According to HSE06, the (001) surface of CuTiHf (space group No. 129) (10.6 Å film) has a work function of 3.96 eV.

At the HSE06 level, the (110) surface of Al$_{3}$Ru$_{2}$ (space group No. 139) (8.7 Å film) shows a work function of 4.56 eV.

At the r2SCAN level, the (001) surface of PtIr$_{2}$Ge$_{4}$ (space group No. 12) (16.9 Å film) shows a work function of 4.76 eV.

At the SOGGA level, the (11-20) surface of Sr6Pt2Au (space group P-31m) (14.8 Å film) shows a work function of 2.55 eV.

According to HSEsol, the (001) surface of In$_{6}$NiRh$_{5}$ (space group No. 10) (6.8 Å film) (remark: doubtful: the k-mesh, or the interpolation on it, may be too coarse) has a work function of 4.77 eV.

According to PBEsol, the (10$\bar{1}$0) surface of Zr$_{2}$N (space group No. 164) (5.6 Å film) has a work function of 3.22 eV.

At the r2SCAN+SOC level, the (11-20) surface of Ta3W2Mo (space group P3m1) (9.1 Å film) shows a work function of 4.79 eV.

According to r2SCAN+SOC, the (110) surface of AlZn$_{3}$Zr$_{4}$ (space group No. 123) (10.8 Å film) has a work function of 3.89 eV.

At the PBEsol level, the (100) surface of Al$_{3}$V$_{2}$ (space group No. 83) (9.0 Å film) shows a work function of 3.98 eV.

According to HSE06, the (001) surface of CrHf$_{2}$N$_{3}$ (space group No. 139) (6.6 Å film) has a work function of 2.07 eV.

According to vdW-DF, the (110) surface of NiZrGe half-Heusler (6.2 Å film) has a work function of 3.66 eV.

According to PBEsol, the (10$\bar{1}$0) surface of Rh$_{3}$La$_{2}$Ge (space group No. 194) (4.9 Å film) has a work function of 2.94 eV.